DFT results

In₂IrLa₈ (space group No. 12)
functional: r2SCAN meta-GGA
reflectivity at 450 nm: 61 %
reflectivity at 550 nm: 60 %
reflectivity at 633 nm: 61 %
reflectivity at 650 nm: 61 %

MgMoRh6 (space group P4/mmm)
functional: r2SCAN meta-GGA
imaginary part of the interband dielectric function at 0.5 eV: 76
imaginary part of the interband dielectric function at 0.75 eV: 65
imaginary part of the interband dielectric function at 1 eV: 64
imaginary part of the interband dielectric function at 1.25 eV: 64
imaginary part of the interband dielectric function at 1.5 eV: 65
imaginary part of the interband dielectric function at 2 eV: 44

Sn₃In₂Sr₃ (space group No. 63)
functional: r2SCAN meta-GGA
ωp: 1.84 eV
rms Fermi velocity ⟨v_F²⟩^(1/2): 3.78 ×10⁵ m/s
ρ0 × λ: 59.9 ×10⁻¹⁶ Ω m²
lowest plasma frequency ωp: 1.68 eV
ωp,max: 1.92 eV
figure of merit ρλ along the optimal transport axis: 54.9 ×10⁻¹⁶ Ω m²

CoHfSi (space group No. 63)
functional: r2SCAN meta-GGA
worst-axis resistivity scaling figure of merit ρ0 × λ: 31.8 ×10⁻¹⁶ Ω m²

Cs3PdH5 (space group P4/mbm)
functional: r2SCAN meta-GGA
m*_DOS (electrons): 1.7 m_e
Nc at 300 K: 5.3e+19 cm^-3
splitting between the lowest and second-lowest conduction bands: 0.00 eV
effective mass of holes: 0.81 m_e
hole DOS mass mdh: 0.78 m_e
300 K effective density of valence-band states NV: 1.7e+19 cm^-3

RuTm₂B₆ (space group No. 55)
functional: r2SCAN meta-GGA
rigidity modulus: 202 GPa
E-modulus: 463 GPa
lateral contraction ratio ν: 0.15
density: 9.00 g/cm^3
hydrostatic bulk modulus: 218 GPa
universal elastic anisotropy index: 0.04

PaZnBr₆ (space group No. 12)
functional: r²SCAN+rVV10
μ_Pa: 0.97 μ_B

L12 Pd₃La
functional: r2SCAN meta-GGA
stiffness matrix element C11: 176 GPa
stiffness matrix element C12: 90.4 GPa
stiffness matrix element C44: 49.9 GPa